Simulation summary

With r2SCAN meta-GGA, we obtain for Mg3RhIn3 (space group P63/mmc) a cell length a of 8.705 Å and a lattice parameter c of 4.429 Å.
Calculations on a (0001) film of Ca2Mg4Zn (about 15 Å thick (on the ordered crystal's own axes), with Cd for the outermost Mg) with MS0 yield an E<sub>vac</sub> − E<sub>F</sub> of 4.00 eV.
With DFT (PBEsol), we obtain for the B<sub>P</sub> defect in MnP-type WP (1 in 16) an average DOS within approximately ±0.4 eV of the Fermi level of 0.439 states/eV per atom.
Calculations on orthorhombic LaTi<sub>7</sub>Ni<sub>4</sub> (space group #44) (far pair) with DFT (PBEsol) yield an average DOS within approximately ±0.4 eV of the Fermi level of 1.468 states/eV per atom and a defect pairing energy (negative when pairing is favourable) of -0.260 eV.